First-principles data

| Compound | Space group | Case | Method | Remark | Result |
|---|---|---|---|---|---|
| Y2CrMnO6 (010) surface | #14 | film 5.6 angstroms in thickness | HSE06 | not the ground state | mean distance to the nearest neighbour 1.949 Å; distance between the film's outermost nuclei 4.636 Å; shortest distance between two atoms 1.844 Å |
| MgHgZn2Se4 | #8 | point defect Ga_Hg, substitution level 1/4 | r2SCAN+rVV10+SOC | doubtful: it includes the strain energy of another functional's geometry | substitution energy 0.19 eV |